a-InGaZnO₄ with 6.9 surface OH sites per nm², band of the rock of CH3 bonded to Al (the lower in wavenumber of 2 such; 2 modes per cell) at the reacting site before the step O-H* + O-AlMe2* → (O)2AlMe* + CH4 (earlier: AlMe3 monomer binds at O-H and loses Me as CH4), simulation cell of 1.2 nm²; PBEsol (remark: such values missed their lab check in r2SCAN+rVV10; one small patch, and a learned potential made the glass); harmonic wavenumber (intensity-weighted mean): 581 cm-1
Q³ α-cristobalite SiO₂(101) surface (4.9 SiOH nm⁻²), band of the torsion of OH bonded to Si (one mode per cell) at the reacting site after the step O-SiMe3* + ZrCl4 → O-ZrCl3* + SiMe3Cl (earlier: SiMe3(NMe2) binds at O-H and loses NMe2 as HNMe2), simulation cell of 1.6 nm²; rev-vdW-DF2 (remark: such values missed their lab check in r2SCAN+rVV10; the product may have lower forms); harmonic wavenumber: 507 cm-1
hydrogen-terminated silicon (100)-(2×1) with one hydrogen atom at each end of every dimer, band of the antisymmetric C-H stretch of CH3 bonded to C (2 modes per cell) at the reacting site after the step Si-H* + Ru(EtCp)(dmpd) → Si-Ru(EtCp)* + Hdmpd (dmpd = 2,4-dimethylpentadienyl), simulation cell of 1.2 nm²; rev-vdW-DF2 (remark: the product may have lower forms); harmonic wavenumber (intensity-weighted mean): 3008 cm-1
O-covered Mo(110) (2×1, 0.5 ML, threefold hollows), band of the symmetric N-H stretch of weakly hydrogen-bonded NH2 bonded to two Mo (one mode per cell) at the reacting site after the step NH3 → NH2* + H* (NH3 dissociates at a bond to H), simulation cell of 1.1 nm²; r2SCAN+rVV10 (remark: such values missed their lab check in r2SCAN+rVV10; the product may have lower forms); harmonic wavenumber: 3379 cm-1; harmonic wavenumber with D in place of H: 2442 cm-1
Ru(0001) covered by a quarter monolayer of hcp-hollow O in a (2×2) structure, band of the symmetric C-H stretch of CH3 bonded to Si (3 modes per cell) at the reacting site after the step SiMe3(NMe2) → SiMe3* + NMe2*, simulation cell of 1.0 nm²; rev-vdW-DF2 (remark: such values missed their lab check in r2SCAN+rVV10; the product may have lower forms); harmonic wavenumber (intensity-weighted mean): 2929 cm-1
3C-SiC (F4̄3m, no. 216), N interstitial defect (Nᵢ), 3C polytype, charge 0, C2v symmetry, local vibrational mode: the 2nd highest of 4, mostly of atoms other than the defect's N; r2SCAN; harmonic wavenumber: 1050 cm-1; harmonic wavenumber (¹³C in place of ¹²C at a C 1.39 Å from the defect's N): 1018 cm-1
hydroxylated β-Ga2O3(010), with 5.8 terminal OH and 5.8 bridging OH per nm², band of the bend of OH bonded to two Ga (mixed with the Ga-O stretch of OH bonded to Ga; the 6th highest in wavenumber of 6 such; 2 modes per cell), 1.4 nm² cell; PBEsol (remark: such values missed their lab check in r2SCAN+rVV10); harmonic wavenumber (intensity-weighted mean): 817 cm-1
OH-terminated monoclinic HfO₂(001) (7.6 bridging OH nm⁻²), band of the O-H stretch of OH bonded to two Hf (one mode per cell) at the reacting site before the step O-H* + O-MoO2Cl* → (O)2MoO2* + HCl (earlier: MoO2Cl2 binds at O-H and loses Cl as HCl), simulation cell of 1.1 nm²; PBEsol (remark: such values missed their lab check in r2SCAN+rVV10); harmonic wavenumber: 3733 cm-1
zinc-blende InP (F-43m), Si on In's site next to a vacancy of In, charge -1, C1 symmetry, local vibrational mode: the highest of 7, mainly a stretch of P-Si; PBEsol at r2SCAN's lattice; harmonic wavenumber (64-site cell, one k-point): 434 cm-1
pristine Rh(111), band of the symmetric Rh-Al stretch of Al bonded to two C and three Rh (mixed with the motion of the slab's own bonds; one mode per cell) at the reacting site before the step Cl* + AlMe2* → AlMe2Cl (earlier: AlMe2Cl monomer dissociates at its bond to Cl), simulation cell of 1.0 nm²; PBEsol (remark: such values missed their lab check in r2SCAN+rVV10); harmonic wavenumber: 298 cm-1
wurtzite GaN (P6₃mc, no. 186), Si–vacancy complex (Si_Ga–V_Ga), charge -1, C1 symmetry, local vibrational mode: the 3rd highest of 6 found about its light atoms, mainly a stretch of N-Si; r2SCAN (remark: the defect has a further local mode, which wasn't calculated; may lie within the host's longitudinal optical band); harmonic wavenumber: 750 cm-1
hydroxylated α-Al₂O₃(0001) surface with 15.3 bridging OH groups per nm², band of the O-H stretch of hydrogen-bonded OH bonded to two Al and Ru (the lower in wavenumber of 2 such; one mode per cell) at the reacting site after the step O-H* + RuCp2 → O-Ru(C5H5)* + CpH, simulation cell of 1.4 nm²; PBEsol (remark: such values missed their lab check in r2SCAN+rVV10; the product may have lower forms); harmonic wavenumber: 3317 cm-1